Simulation summary

RhCa2N2 (space group I4/mmm), V(Ca) (q = 0), 25-atom cell; r²SCAN; mean outward shift of the defect site's first shell of neighbours: 0.163 Å; largest shift of a host atom: 0.175 Å
CoLiCs2C6N6 (space group Fm-3m), V(C) (q = 0), 32-atom cell; HSE; mean outward shift of the defect site's first shell of neighbours: -1.102 Å; largest shift of a host atom: 1.102 Å
Ti3Sc (space group P6_3/mmc), V(Sc) (q = 0), 24-atom cell; r²SCAN; mean outward shift of the defect site's first shell of neighbours: -0.039 Å; largest shift of a host atom: 0.089 Å
ZnCaBaTe3 (space group Cmcm), V(Ba) (q = 0), 36-atom cell; r²SCAN; mean outward shift of the defect site's first shell of neighbours: 0.027 Å; largest shift of a host atom: 0.122 Å
EuRbO2 (space group R-3m), V(Eu) (q = 0), 28-atom cell; GGA-PBEsol; mean outward shift of the defect site's first shell of neighbours: 0.398 Å; largest shift of a host atom: 0.413 Å
ordered CdS0.875Se0.125 (space group Pmm2), V(Cd) (q = 0) (site 1 of 6), 32-atom cell; r²SCAN; mean outward shift of the defect site's first shell of neighbours: -0.115 Å; largest shift of a host atom: 0.250 Å
HfMg14Ca (space group P-6m2), V(Mg) (q = 0) (next to 12 Mg), 32-atom cell; r²SCAN; mean outward shift of the defect site's first shell of neighbours: -0.029 Å; largest shift of a host atom: 0.077 Å
V2TaHfGe2 (space group P4mm), Hf(V) (q = 0), 24-atom cell; r²SCAN; mean outward shift of the defect site's first shell of neighbours: 0.078 Å; largest shift of a host atom: 0.098 Å
RhMnNb6 (space group Pm-3), Rh(Nb) (q = 0), 32-atom cell; r²SCAN; mean outward shift of the defect site's first shell of neighbours: -0.016 Å; largest shift of a host atom: 0.091 Å
Ti3CAsN (space group P-3m1), V(C) (q = 0), 48-atom cell; r²SCAN; mean outward shift of the defect site's first shell of neighbours: 0.077 Å; largest shift of a host atom: 0.086 Å
ScTi2Ga4 (space group I4/mmm), neutral Ga vacancy, 28-atom cell; r²SCAN; mean outward shift of the defect site's first shell of neighbours: -0.045 Å; largest shift of a host atom: 0.087 Å
CdSr2As2 (space group Cmc2_1), V(As) (q = 0) (8-fold site), 30-atom cell; r²SCAN; mean outward shift of the defect site's first shell of neighbours: -0.005 Å; largest shift of a host atom: 0.364 Å